Simulation summary

Crystal & Space group & Method & Result \\
\hline
CsHg2VCl8 & P-1 & r2SCAN+rVV10 & avg. spin mag. moment per V (own + induced) 2 μB \\
beta-AgCuPO₄ & - & r2SCAN+U & avg. spin mag. moment per Cu (own + induced) 1 μB \\
Na₄LiCoF₈ & Cmmm & r2SCAN+U & avg. spin mag. moment per Co (own + induced) 4 μB \\
KMgCrBr₆ & P3̄1c & r2SCAN+U+rVV10 & avg. spin mag. moment per Cr (own + induced) 3 μB \\